First-principles data

| compound | space group | system | functional | result |
|---|---|---|---|---|
| 4H-silicon carbide | - | Si-site Rh (Rh_Si), 4H polytype, charge -2, spin 3/2, on the hexagonal site of Si, about C3v symmetry, nucleus: C with 4 Si at 1.87 to 1.91 Å, 4.79 Å from the atom with the most spin, mean of 3 alike | PBEsol on HSE06 geometries | isotropic ¹³C hyperfine coupling a 3.94 MHz; axial ¹³C hyperfine coupling b (A∥ = a + 2b) 0.51 MHz; net spin on the atom (in its Voronoi cell) 0.015 electrons |
| carbon | Fd-3m | Al–vacancy pair (Al_C–Vac_C), charge -1, spin 1, about D3d symmetry, nucleus: C with 4 C at 1.52 to 1.55 Å, 1.52 Å from the atom with the most spin, mean of 6 alike | DFT-HSE06 | isotropic ¹³C hyperfine coupling a -4.53 MHz; axial ¹³C hyperfine coupling b (A∥ = a + 2b) 0.42 MHz; net spin on the atom (in its Voronoi cell) -0.002 electrons; net s spin on the atom (in its PAW sphere) -0.001 electrons; net p spin on the atom (in its PAW sphere) -0.004 electrons |